Simulation summary

Calculations on the gas-phase ion-pair formation e⁻ + MeC≡CMe → CH3CCCH2⁺ + H⁻ + e⁻ (parent molecule: 2-butyne) with B2GP-PLYP-D3(BJ)//ωB97X-D3(BJ) (remark: not checked against measurements) yield a thermodynamic threshold energy at 0 K of 11.08 eV.
Calculations on dissociative electron ionisation of isolated Pt(CO)2 (products: Pt(CO), CO⁺, 2 e⁻) with B2GP-PLYP-D3(BJ)//ωB97X-D3(BJ) (remark: not checked against measurements) yield a thermodynamic threshold energy at 0 K of 16.17 eV.
With ωB97M-V//ωB97X-D3(BJ), we obtain for the gas-phase dissociative ionization e⁻ + AlMe2(NH3) → AlMe(NH3)⁺ + CH3 + 2 e⁻ (remark: not checked against measurements) a thermodynamic threshold energy at 0 K of 8.49 eV.
With CCSD(T)//ωB97X-D3(BJ), we obtain for the gas-phase dissociative ionization e⁻ + MoMe → Mo⁺ + CH3 + 2 e⁻ (remark: not checked against measurements) a thermodynamic threshold energy at 0 K of 9.12 eV.
Calculations on the gas-phase dipolar dissociation Ta(SH)3 + e⁻ → Ta(SH)2⁺ (rearranged) + SH⁻ + e⁻ with r2SCAN-D4//ωB97X-D3(BJ) (remark: not checked against measurements; a ground state's spin is unsure; the neutral has a lower form) yield a thermodynamic threshold energy at 0 K of 7.77 eV.
Calculations on the gas-phase ion-pair formation e⁻ + ZnMe2(thf) → ZnMe(thf)⁺ + CH3⁻ + e⁻ (thf: tetrahydrofuran) with B2GP-PLYP-D3(BJ)//ωB97X-D3(BJ) (remark: not checked against measurements) yield a thermodynamic threshold energy at 0 K of 7.99 eV.
Calculations on gas-phase AlCl3⁺ production via e⁻ + AlCl3(AsH3) → AlCl3⁺ + AsH3 + 2e⁻ with B2GP-PLYP-D3(BJ)//ωB97X-D3(BJ) (remark: not checked against measurements) yield a thermodynamic threshold energy at 0 K of 12.09 eV.
With r2SCAN-D4//ωB97X-D3(BJ), we obtain for the gas-phase dissociative ionization e⁻ + iPr → C3H6⁺ + H + 2 e⁻ (parent molecule: isopropyl radical) (remark: not checked against measurements) a thermodynamic threshold energy at 0 K of 11.06 eV.
With CCSD(T)//ωB97X-D3(BJ), we obtain for the gas-phase electron-impact dissociative ionization e + FeCl(CO) → Fe(CO)⁺ + Cl + 2e (remark: not checked against measurements) a thermodynamic threshold energy at 0 K of 11.63 eV.
Calculations on the gas-phase dissociative ionization e⁻ + GeMeF → GeMe + F⁺ + 2 e⁻ with r2SCAN-D4//ωB97X-D3(BJ) (remark: not checked against measurements) yield a thermodynamic threshold energy at 0 K of 22.96 eV.
Calculations on the gas-phase dissociative ionization e⁻ + WO2(OH)2 → WO(OH)2⁺ + O + 2 e⁻ with CCSD(T)//ωB97X-D3(BJ) (remark: not checked against measurements) yield a thermodynamic threshold energy at 0 K of 14.90 eV.
With PBE0-D3(BJ)//ωB97X-D3(BJ), we obtain for the gas-phase dissociative ionization e⁻ + Co(NMe2)2 → Co(NMe2)⁺ + NMe2 + 2 e⁻ (remark: not checked against measurements) a thermodynamic threshold energy at 0 K of 9.55 eV.
Calculations on the gas-phase dissociative ionization e⁻ + Si(CH2Ph)Cl3 → SiCl3⁺ + CH2Ph + 2 e⁻ with r2SCAN-D4//ωB97X-D3(BJ) (remark: not checked against measurements) yield a thermodynamic threshold energy at 0 K of 11.06 eV.
With B2GP-PLYP-D3(BJ)//ωB97X-D3(BJ), we obtain for the gas-phase dissociative ionization e⁻ + BHMe2 → BMe2⁺ + H + 2 e⁻ (remark: not checked against measurements) a thermodynamic threshold energy at 0 K of 10.34 eV.
With PBE0-D3(BJ)//ωB97X-D3(BJ), we obtain for the gas-phase dissociative electron attachment e⁻ + CF3C≡CH → CF3⁻ + C2H (parent molecule: 3,3,3-trifluoropropyne) (remark: not checked against measurements) a thermodynamic threshold energy at 0 K of 3.80 eV.
With PBE0-D3(BJ)//ωB97X-D3(BJ), we obtain for the gas-phase dissociative ionization e⁻ + GaH3(SMe2) → GaH2(SMe2) + H⁺ + 2 e⁻ (remark: not checked against measurements) a thermodynamic threshold energy at 0 K of 16.99 eV.
Calculations on the gas-phase dissociative ionization e⁻ + AsI → As⁺ + I + 2 e⁻ with ωB97M-V//ωB97X-D3(BJ) (remark: not checked against measurements; an atom's spin-orbit lowering may be too small) yield a thermodynamic threshold energy at 0 K of 11.61 eV.
With CCSD(T)//ωB97X-D3(BJ), we obtain for the gas-phase dissociative electron attachment e⁻ + SnH3(NHMe) → SnH2(NHMe)⁻ + H (remark: not checked against measurements) a thermodynamic threshold energy at 0 K of 1.20 eV.
With ωB97M-V//ωB97X-D3(BJ), we obtain for the gas-phase dissociative ionization e⁻ + WCp(CO)(NO) → W(CO)(NO)⁺ + Cp + 2 e⁻ (remark: not checked against measurements; the double hybrid and the other functionals disagree; a ground state's spin is unsure; spin-contaminated) a thermodynamic threshold energy at 0 K of 12.37 eV.
Calculations on the gas-phase electron-impact dissociative ionization e + WClBr → WBr⁺ + Cl + 2e with ωB97M-V//ωB97X-D3(BJ) (remark: not checked against measurements; a ground state's spin is unsure) yield a thermodynamic threshold energy at 0 K of 12.36 eV.
Calculations on the gas-phase dissociative ionization e⁻ + MoCp(allyl)(CO)2 → Mo(allyl)(CO)2 + Cp⁺ + 2 e⁻ with r2SCAN-D4//ωB97X-D3(BJ) (remark: not checked against measurements; a ground state's spin is unsure) yield a thermodynamic threshold energy at 0 K of 12.79 eV.
Calculations on the gas-phase dissociative ionization e⁻ + Ni(CO)(N2) → Ni(CO)⁺ + N2 + 2 e⁻ with PBE0-D3(BJ)//ωB97X-D3(BJ) (remark: not checked against measurements) yield a thermodynamic threshold energy at 0 K of 8.54 eV.
With r2SCAN-D4//ωB97X-D3(BJ), we obtain for the gas-phase dissociative ionization e⁻ + SiF3(NMe2) → SiF3 + NMe2⁺ + 2 e⁻ (remark: not checked against measurements; a ground state's spin is unsure; the ion is taken intact, though it has a lower isomer) a thermodynamic threshold energy at 0 K of 12.78 eV.
Calculations on the gas-phase dissociative electron attachment e⁻ + C2F3I → CFICF + F⁻ (parent molecule: trifluoroiodoethylene) with CCSD(T)//ωB97X-D3(BJ) (remark: not checked against measurements) yield a thermodynamic threshold energy at 0 K of 2.01 eV.
Calculations on the gas-phase dissociative electron attachment e⁻ + SbMe2(NHMe) → SbMe(NHMe) + CH3⁻ with B2GP-PLYP-D3(BJ)//ωB97X-D3(BJ) (remark: not checked against measurements) yield a thermodynamic threshold energy at 0 K of 2.42 eV.
With B2GP-PLYP-D3(BJ)//ωB97X-D3(BJ), we obtain for the process e⁻ + Mo(CO)2 → Mo(CO)⁻ + CO (DEA, gas phase) (remark: not checked against measurements; a ground state's spin is unsure) a thermodynamic threshold energy at 0 K of 1.38 eV.
Calculations on the gas-phase dissociative ionization e⁻ + Nb(OEt)2 → Nb(OEt)⁺ + OEt + 2 e⁻ with PBE0-D3(BJ)//ωB97X-D3(BJ) (remark: not checked against measurements; a structure keeps a stray imaginary mode) yield a thermodynamic threshold energy at 0 K of 11.02 eV.
Calculations on electron-induced dipolar dissociation (DD) of an isolated PdS molecule into Pd⁺ and S⁻ with PBE0-D3(BJ)//ωB97X-D3(BJ) (remark: not checked against measurements; includes a large, rough spin-orbit shift) yield a thermodynamic threshold energy at 0 K of 8.97 eV.
Calculations on the reaction FeCl(CO)3(g) + e⁻ → Fe(CO)3⁺(g) + Cl⁻(g) + e⁻ with r2SCAN-D4//ωB97X-D3(BJ) (remark: not checked against measurements; a ground state's spin is unsure) yield a thermodynamic threshold energy at 0 K of 7.71 eV.
Calculations on the gas-phase dissociative ionization e⁻ + TiH(NHMe)3 → Ti(NHMe)3⁺ + H + 2 e⁻ with r2SCAN-D4//ωB97X-D3(BJ) (remark: not checked against measurements) yield a thermodynamic threshold energy at 0 K of 8.44 eV.
Calculations on dissociative electron attachment to gas-phase LaCl3(AsH3) yielding LaCl2(AsH3)⁻ + Cl with CCSD(T)//ωB97X-D3(BJ) (remark: not checked against measurements; a ground state's spin is unsure) yield a thermodynamic threshold energy at 0 K of 4.35 eV.
Calculations on the gas-phase dissociative electron attachment e⁻ + SH(NMe2) → SH⁻ + NMe2 with B2GP-PLYP-D3(BJ)//ωB97X-D3(BJ) (remark: not checked against measurements) yield a thermodynamic threshold energy at 0 K of 0.27 eV.